Computed values

Within PBE, a neutral vacant Se site (next to 3 Ta) in VTaSe4 (P-6m2, hexagonal) (24-atom cell, from the pure elements) (remark: doubtful: it includes the strain energy of another functional's geometry) is found to have a formation energy of 2.26 eV.
Within r2SCAN, the (11-20) surface of Mg4SSe3 (P-6m2) (6.7 Å film) is found to have a VBM depth below vacuum of 5.75 eV.
Within PBE, a (11-20)-oriented surface of TaNbC2 (P-6m2, hexagonal) (6.1 Å film) is found to have a DOS within ~0.2 eV of E_F of 0.455 states/eV per atom.
Within HSE06, a neutral vacant Cs site in Cs2AgBiF6 (Fm-3m, cubic) (30-atom cell) is found to have a calculated energy gap between occupied and unoccupied states of 0.000 eV.
A (10-10) film of InAs (indium monoarsenide) (about 8 Å thick, with Sb for the outermost As) was studied in HSE06@PBE, where its calculated VBM–CBM gap equals 0.74 eV.
Within LDA, Ir4Pt (I4/m, tetragonal) is found to have a DOS within ~0.2 eV of E_F of 1.034 states/eV per atom.
Within rSCAN, a neutral vacant Al site in AlBN2 (R3m, rhombohedral) (28-atom cell) is found to have a M_tot per cell of 3 Bohr magnetons and a largest local magnetic moment (spin contribution) of 0.336 Bohr magnetons.
A (001)-oriented surface of SnGeO4 (P21/c, monoclinic) (5.0 Å film) was studied in PBE, where its ⟨d_NN⟩ equals 1.840 Å, its extent of the slab's atomic coordinates along the surface normal equals 4.582 Å and its minimum nearest-neighbour distance equals 1.758 Å.